First-principles data

r2SCAN on HSE06 geometries run on wurtzite AlN in P63mc, C on N's site next to Ga on Al's site, charge 0, spin 1/2, about C1 symmetry, nucleus: Al with 3 N at 1.87 to 1.92 Å and 1 C at 1.95 Å, 1.95 Å from the atom with the most spin (remark: the isotropic part lacks core polarization) finished: isotropic ²⁷Al hyperfine coupling a = -4.24 MHz, axial ²⁷Al hyperfine coupling b (A∥ = a + 2b) = 6.54 MHz
hybrid DFT (HSE06) run on α-Al2O3 in R-3c, Os on Al's site, charge 0, spin 1/2, about C3 symmetry, nucleus: Al with 6 O at 1.85 to 1.97 Å, 2.81 Å from the atom with the most spin, mean of 3 alike (remark: the isotropic part lacks core polarization) finished: isotropic ²⁷Al hyperfine coupling a = 4.90 MHz, axial ²⁷Al hyperfine coupling b (A∥ = a + 2b) = 0.70 MHz